Calculated properties

Calculations on ruthenium aluminide (RuAl) (Pm-3m) (in uniaxial strain normal to (100), lateral lattice held) with GGA-PBEsol (remark: past the first instability in r2SCAN) yield a tensile Cauchy stress σ at a strain of 18% of 34.2 GPa, a tensile Cauchy stress σ at a strain of 21% of 35.6 GPa and a tensile Cauchy stress σ at a strain of 24% of 35.6 GPa.

Calculations on Al3Sc (Pm-3m) (L12 structure, in tension along [100], other stresses relaxed) with RPBE (remark: past the first instability in r2SCAN) yield a tensile Cauchy stress σ at a strain of 30% of 16.2 GPa, a tensile Cauchy stress σ at a strain of 32.5% of 16.1 GPa and a tensile Cauchy stress σ at a strain of 35% of 15.8 GPa.

With r²SCAN, we obtain for an ordered alloy with Al substituting for 1 of 2 Ga atoms in gallium(III) nitride (GaN) (P6₃mc) (wurtzite structure, neutral GaAlN2 cell of symmetry P3m1, Al fills whole (0001) planes, in tension along [0001], other stresses relaxed) a tensile Cauchy stress σ at a strain of 1% of 3.65 GPa, a tensile Cauchy stress σ at a strain of 2.5% of 9.24 GPa, a tensile Cauchy stress σ at a strain of 5% of 18.2 GPa, a tensile Cauchy stress σ at a strain of 7.5% of 26.3 GPa, a tensile Cauchy stress σ at a strain of 10% of 32.9 GPa and a tensile Cauchy stress σ at a strain of 12.5% of 37.2 GPa.

Calculations on silicon dioxide (SiO₂) (P3₁21) (α-quartz structure, in tension along [10-11], other stresses relaxed) with r²SCAN (remark: the indices depend on the axes' setting, which may be turned 180° about c from the usual one) yield a tensile Cauchy stress σ at a strain of 27.5% of 46.0 GPa, a tensile Cauchy stress σ at a strain of 30% of 49.4 GPa, a tensile Cauchy stress σ at a strain of 32.5% of 50.4 GPa, a tensile Cauchy stress σ at a strain of 35% of 50.3 GPa and a tensile Cauchy stress σ at a strain of 37.5% of 47.2 GPa.

With r²SCAN, we obtain for an ordered alloy with Sc substituting for 1 of 6 Al atoms in aluminum nitride (AlN) (P6₃mc) (wurtzite structure, neutral Al5ScN6 cell of symmetry P31m, in tension along [0001], other stresses relaxed) a tensile Cauchy stress σ at a strain of 1% of 2.56 GPa, a tensile Cauchy stress σ at a strain of 2.5% of 6.61 GPa, a tensile Cauchy stress σ at a strain of 5% of 13.7 GPa, a tensile Cauchy stress σ at a strain of 7.5% of 20.7 GPa, a tensile Cauchy stress σ at a strain of 10% of 27.3 GPa and a tensile Cauchy stress σ at a strain of 12.5% of 32.9 GPa.

Calculations on rhodium metal (Rh) (Fm-3m) (in uniaxial strain normal to (100), lateral lattice held) with r²SCAN (remark: run without spin, though a magnetic state lies lower at the highest stress) yield a tensile Cauchy stress σ at a strain of 1.2% of 5.18 GPa, a tensile Cauchy stress σ at a strain of 3% of 12.2 GPa, a tensile Cauchy stress σ at a strain of 6% of 22.0 GPa and a tensile Cauchy stress σ at a strain of 9% of 29.6 GPa.

With RPBE, we obtain for Mo (Im-3m) (in tension along [211], other stresses relaxed) a tensile Cauchy stress σ at a strain of 1% of 2.67 GPa, a tensile Cauchy stress σ at a strain of 2.5% of 6.41 GPa, a tensile Cauchy stress σ at a strain of 5% of 11.8 GPa, a tensile Cauchy stress σ at a strain of 7.5% of 16.2 GPa, a tensile Cauchy stress σ at a strain of 10% of 19.6 GPa and a tensile Cauchy stress σ at a strain of 12.5% of 22.0 GPa.

With r²SCAN, we obtain for germanium monotelluride (GeTe) (R3m) (polar rhombohedral structure, in tension along [10-10], other stresses relaxed) (remark: past the peak, where the crystal may have given way) a tensile Cauchy stress σ at a strain of 2.5% of 1.04 GPa.

With RPBE, we obtain for titanium disilicide (TiSi₂) (Fddd) (C54 structure, axes b < a < c, in tension along [010], other stresses relaxed) a tensile Cauchy stress σ at a strain of 1% of 2.78 GPa, a tensile Cauchy stress σ at a strain of 2.5% of 6.58 GPa, a tensile Cauchy stress σ at a strain of 5% of 12.0 GPa, a tensile Cauchy stress σ at a strain of 7.5% of 16.3 GPa, a tensile Cauchy stress σ at a strain of 10% of 19.9 GPa and a tensile Cauchy stress σ at a strain of 12.5% of 22.6 GPa.

Calculations on iridium (Ir) (Fm-3m) (under a constant hydrostatic tension of 2 GPa, in tension along [111], other stresses relaxed, stress and strain counted from the hydrostatic state) with RPBE (remark: past the first instability in r2SCAN) yield a tensile Cauchy stress σ at a strain of 7.5% of 31.9 GPa, a tensile Cauchy stress σ at a strain of 10% of 37.7 GPa, a tensile Cauchy stress σ at a strain of 12.5% of 40.9 GPa, a tensile Cauchy stress σ at a strain of 15% of 42.1 GPa, a tensile Cauchy stress σ at a strain of 17.5% of 42.3 GPa and a tensile Cauchy stress σ at a strain of 20% of 41.6 GPa.

With GGA-PBEsol, we obtain for PtAl2 (Fm-3m) (fluorite-type structure, in tension along [100], other stresses relaxed) (remark: past the first instability in r2SCAN) a tensile Cauchy stress σ at a strain of 55% of 38.2 GPa, a tensile Cauchy stress σ at a strain of 57.5% of 37.9 GPa and a tensile Cauchy stress σ at a strain of 60% of 37.4 GPa.

With r²SCAN, we obtain for an ordered alloy with Zn substituting for 1 of 8 Ga atoms in gallium(III) arsenide (GaAs) (F-43m) (neutral Ga7ZnAs8 cell of symmetry F-43m, in tension along [111], other stresses relaxed) a tensile Cauchy stress σ at a strain of 15% of 13.2 GPa, a tensile Cauchy stress σ at a strain of 16.5% of 13.3 GPa, a tensile Cauchy stress σ at a strain of 17.5% of 13.3 GPa, a tensile Cauchy stress σ at a strain of 18.8% of 12.9 GPa and a tensile Cauchy stress σ at a strain of 20% of 8.64 GPa.

With r²SCAN, we obtain for SiC (P63mc) (4H polytype, in uniaxial strain normal to (11-20), lateral lattice held) a tensile Cauchy stress σ at a strain of 1.2% of 6.10 GPa, a tensile Cauchy stress σ at a strain of 3% of 14.5 GPa, a tensile Cauchy stress σ at a strain of 6% of 26.6 GPa, a tensile Cauchy stress σ at a strain of 9% of 36.5 GPa, a tensile Cauchy stress σ at a strain of 12% of 44.3 GPa and a tensile Cauchy stress σ at a strain of 15% of 50.1 GPa.

Calculations on NiAl (Pm-3m) (under a constant hydrostatic pressure of 4 GPa, in tension along [100], other stresses relaxed, stress and strain counted from the hydrostatic state) with RPBE (remark: past the first instability in r2SCAN) yield a tensile Cauchy stress σ at a strain of 55% of 39.9 GPa, a tensile Cauchy stress σ at a strain of 57.5% of 40.3 GPa, a tensile Cauchy stress σ at a strain of 60% of 40.4 GPa, a tensile Cauchy stress σ at a strain of 62.5% of 40.3 GPa, a tensile Cauchy stress σ at a strain of 65% of 39.9 GPa and a tensile Cauchy stress σ at a strain of 67.5% of 39.2 GPa.

Calculations on ruthenium metal (Ru) (P6₃/mmc) (under a constant hydrostatic tension of 2 GPa, in tension along [0001], other stresses relaxed, stress and strain counted from the hydrostatic state) with RPBE (remark: past the first instability in r2SCAN) yield a tensile Cauchy stress σ at a strain of 7.5% of 30.9 GPa, a tensile Cauchy stress σ at a strain of 10% of 37.7 GPa, a tensile Cauchy stress σ at a strain of 12.5% of 42.5 GPa, a tensile Cauchy stress σ at a strain of 15% of 44.9 GPa, a tensile Cauchy stress σ at a strain of 17.5% of 45.3 GPa and a tensile Cauchy stress σ at a strain of 20% of 44.7 GPa.

With GGA-PBEsol, we obtain for nickel (Ni) (Fm-3m) (in tension along [110], other stresses relaxed) a tensile Cauchy stress σ at a strain of 10% of 11.3 GPa and a tensile Cauchy stress σ at a strain of 12.5% of 9.56 GPa.

Calculations on CdTe (F-43m) (in tension along [100], other stresses relaxed) with RPBE yield a tensile Cauchy stress σ at a strain of 1% of 0.23 GPa, a tensile Cauchy stress σ at a strain of 2.5% of 0.58 GPa, a tensile Cauchy stress σ at a strain of 5% of 1.23 GPa, a tensile Cauchy stress σ at a strain of 7.5% of 1.91 GPa, a tensile Cauchy stress σ at a strain of 10% of 2.63 GPa and a tensile Cauchy stress σ at a strain of 12.5% of 3.39 GPa.

With GGA-PBEsol, we obtain for diplatinum silicide (Pt₂Si) (I4/mmm) (in tension along [110], other stresses relaxed) a tensile Cauchy stress σ at a strain of 1% of 3.13 GPa, a tensile Cauchy stress σ at a strain of 1.38% of 4.32 GPa, a tensile Cauchy stress σ at a strain of 1.75% of 5.36 GPa, a tensile Cauchy stress σ at a strain of 2.1% of 5.88 GPa, a tensile Cauchy stress σ at a strain of 2.3% of 5.76 GPa and a tensile Cauchy stress σ at a strain of 2.5% of 5.28 GPa.

Calculations on aluminum (Al) (Fm-3m) (in uniaxial strain normal to (100), lateral lattice held) with GGA-PBEsol (remark: past the first instability in r2SCAN) yield a tensile Cauchy stress σ at a strain of 42% of 12.9 GPa.

With GGA-PBEsol, we obtain for molybdenum disilicide (MoSi₂) (I4/mmm) (C11b structure, in uniaxial strain normal to (110), lateral lattice held) a tensile Cauchy stress σ at a strain of 1.2% of 5.39 GPa, a tensile Cauchy stress σ at a strain of 3% of 12.6 GPa, a tensile Cauchy stress σ at a strain of 6% of 22.3 GPa and a tensile Cauchy stress σ at a strain of 9% of 29.6 GPa.

Calculations on TaN (P-6m2) (WC-type structure, in uniaxial strain normal to (11-20), lateral lattice held) with r²SCAN yield a tensile Cauchy stress σ at a strain of 1.2% of 7.77 GPa, a tensile Cauchy stress σ at a strain of 3% of 18.4 GPa, a tensile Cauchy stress σ at a strain of 6% of 33.7 GPa, a tensile Cauchy stress σ at a strain of 9% of 45.7 GPa, a tensile Cauchy stress σ at a strain of 12% of 55.0 GPa and a tensile Cauchy stress σ at a strain of 15% of 62.0 GPa.

With r²SCAN, we obtain for Ge (Fd-3m) (under a constant hydrostatic pressure of 4 GPa, in tension along [111], other stresses relaxed, stress and strain counted from the hydrostatic state) a tensile Cauchy stress σ at a strain of 15% of 17.5 GPa, a tensile Cauchy stress σ at a strain of 17.5% of 18.2 GPa, a tensile Cauchy stress σ at a strain of 20% of 18.4 GPa, a tensile Cauchy stress σ at a strain of 22.5% of 18.2 GPa and a tensile Cauchy stress σ at a strain of 25% of 17.7 GPa.

Calculations on cobalt disilicide (CoSi₂) (Fm-3m) (fluorite-type structure, in tension along [210], other stresses relaxed) with GGA-PBEsol (remark: past the first instability in r2SCAN) yield a tensile Cauchy stress σ at a strain of 27.5% of 31.4 GPa, a tensile Cauchy stress σ at a strain of 30% of 32.3 GPa, a tensile Cauchy stress σ at a strain of 32.5% of 32.6 GPa, a tensile Cauchy stress σ at a strain of 35% of 32.5 GPa and a tensile Cauchy stress σ at a strain of 37.5% of 31.8 GPa.

Calculations on NiSi (Pnma) (MnP-type structure, axes b < a < c, in tension along [110], other stresses relaxed) with RPBE (remark: not well converged with the k-mesh, so an early peak may not be real) yield a tensile Cauchy stress σ at a strain of 17.5% of 17.0 GPa and a tensile Cauchy stress σ at a strain of 20% of 16.1 GPa.

Calculations on tungsten (W) (Im-3m) (under a constant hydrostatic tension of 2 GPa, in tension along [111], other stresses relaxed, stress and strain counted from the hydrostatic state) with r²SCAN yield a tensile Cauchy stress σ at a strain of 1% of 3.85 GPa, a tensile Cauchy stress σ at a strain of 2.5% of 8.81 GPa, a tensile Cauchy stress σ at a strain of 5% of 15.5 GPa, a tensile Cauchy stress σ at a strain of 7.5% of 21.3 GPa, a tensile Cauchy stress σ at a strain of 10% of 25.3 GPa and a tensile Cauchy stress σ at a strain of 12.5% of 29.2 GPa.

Calculations on tungsten diselenide (WSe₂) (P6₃/mmc) (2H polytype, in tension along [0001], other stresses relaxed) with rev-vdW-DF2 yield a tensile Cauchy stress σ at a strain of 1% of 0.44 GPa, a tensile Cauchy stress σ at a strain of 2.5% of 0.94 GPa, a tensile Cauchy stress σ at a strain of 5% of 1.47 GPa, a tensile Cauchy stress σ at a strain of 7.5% of 1.72 GPa, a tensile Cauchy stress σ at a strain of 8.8% of 1.79 GPa and a tensile Cauchy stress σ at a strain of 10% of 1.80 GPa.

With r²SCAN, we obtain for titanium mononitride (TiN) (Fm-3m) (under a constant hydrostatic pressure of 4 GPa, in tension along [111], other stresses relaxed, stress and strain counted from the hydrostatic state) (remark: past the first instability in r2SCAN) a tensile Cauchy stress σ at a strain of 17.5% of 71.4 GPa, a tensile Cauchy stress σ at a strain of 20% of 79.5 GPa, a tensile Cauchy stress σ at a strain of 22.5% of 86.8 GPa, a tensile Cauchy stress σ at a strain of 25% of 93.3 GPa, a tensile Cauchy stress σ at a strain of 27.5% of 99.2 GPa and a tensile Cauchy stress σ at a strain of 30% of 104.5 GPa.

With RPBE, we obtain for indium(III) phosphide (InP) (F-43m) (under a constant hydrostatic pressure of 4 GPa, in tension along [111], other stresses relaxed, stress and strain counted from the hydrostatic state) a tensile Cauchy stress σ at a strain of 15% of 13.3 GPa.

Calculations on copper (Cu) (Fm-3m) (under a constant hydrostatic tension of 2 GPa, in tension along [100], other stresses relaxed, stress and strain counted from the hydrostatic state) with GGA-PBEsol (remark: past the first instability in r2SCAN) yield a tensile Cauchy stress σ at a strain of 12.5% of 13.3 GPa, a tensile Cauchy stress σ at a strain of 15% of 16.0 GPa, a tensile Cauchy stress σ at a strain of 17.5% of 18.5 GPa, a tensile Cauchy stress σ at a strain of 20% of 20.8 GPa, a tensile Cauchy stress σ at a strain of 22.5% of 22.6 GPa and a tensile Cauchy stress σ at a strain of 25% of 24.2 GPa.

Calculations on ruthenium monosilicide (RuSi) (Pm-3m) (in tension along [111], other stresses relaxed) with r²SCAN (remark: past the first instability in r2SCAN) yield a tensile Cauchy stress σ at a strain of 25% of 21.3 GPa, a tensile Cauchy stress σ at a strain of 27.5% of 21.2 GPa, a tensile Cauchy stress σ at a strain of 30% of 21.0 GPa and a tensile Cauchy stress σ at a strain of 32.5% of 20.7 GPa.

With GGA-PBEsol, we obtain for carbon (C) (Fd-3m) (in tension along [111], other stresses relaxed) a tensile Cauchy stress σ at a strain of 1% of 11.7 GPa, a tensile Cauchy stress σ at a strain of 2.5% of 27.9 GPa, a tensile Cauchy stress σ at a strain of 5% of 51.1 GPa, a tensile Cauchy stress σ at a strain of 7.5% of 69.3 GPa, a tensile Cauchy stress σ at a strain of 10% of 82.1 GPa and a tensile Cauchy stress σ at a strain of 12.5% of 88.2 GPa.

With GGA-PBEsol, we obtain for LiTaO3 (R3c) (LiNbO3-type structure, in tension along [2-1-10], other stresses relaxed) a tensile Cauchy stress σ at a strain of 1% of 1.98 GPa, a tensile Cauchy stress σ at a strain of 2.5% of 4.97 GPa, a tensile Cauchy stress σ at a strain of 5% of 9.27 GPa, a tensile Cauchy stress σ at a strain of 6.2% of 11.0 GPa, a tensile Cauchy stress σ at a strain of 7.5% of 12.1 GPa and a tensile Cauchy stress σ at a strain of 8.7% of 12.1 GPa.